DFT results

Nb₂MoO₈ in #1; r²SCAN + SOC; VB spin splitting 0.00 meV; conduction-electron spin splitting 1 meV; coefficient α of the linear-in-k spin splitting in the conduction band 0.06 eV Å
V₂CrMn₅B₂ in #127; r²SCAN; E_f -0.20 eV atom⁻¹
Sc₄Rh₅Cu in #123; r²SCAN; E_f -0.86 eV atom⁻¹
Cr2VS4 in Pbam; r²SCAN; net magnetic moment μ 0.00 Bohr magnetons per atom
Y₅O₄(TeO₃)₂Br₃ in #12; r²SCAN shifted to the HSE06 gap; refractive index in the long-wavelength limit 2.01; high-frequency dielectric constant 4.05; optical constant n at 589 nm 2.06; Δn(λ → ∞) 0.086; 589 nm birefringence 0.096; Abbe value 28
GdPt₂Si in #62; r²SCAN; net magnetic moment μ 1.79 Bohr magnetons per atom
U₂PH₂Se in #164; HSE06; theoretical band gap Eg 0.00 eV
Sr₂NiP₂ in #12; r²SCAN; elastic stiffness constant C46 0.8 GPa
Ti₂GaC in #166; r²SCAN; absorptive part of the interband relative permittivity at 0.5 eV 24; absorptive part of the interband relative permittivity at 0.75 eV 31; absorptive part of the interband relative permittivity at 1 eV 29; absorptive part of the interband relative permittivity at 1.25 eV 19; absorptive part of the interband relative permittivity at 1.5 eV 20; absorptive part of the interband relative permittivity at 2 eV 23
CsTl₃Br₈ in #164; r²SCAN+rVV10; mh* (ab plane) 7.2 mₑ; hole eff. mass (c direction) 8.0 mₑ
Sr₃Ag₂Fe₂O₅Se₂ in #139; r²SCAN; n(Ag 4d) per atom summed over filled states 9.9; mean energy of the filled silver 4d states measured from the valence band edge -3.84 eV; n(Fe 3d) per atom summed over filled states 5.8; mean energy of the filled iron 3d states measured from the valence band edge -4.51 eV; n(O 2p) per atom summed over filled states 5.2; mean energy of the filled oxygen 2p states measured from the valence band edge -3.33 eV
KCaGeBr₅ in #15; r²SCAN + SOC; VB spin splitting 0.00 meV; spin-splitting coefficient αVB 0.00 eV Å; conduction-electron spin splitting 0.00 meV; coefficient α of the linear-in-k spin splitting in the conduction band 0.00 eV Å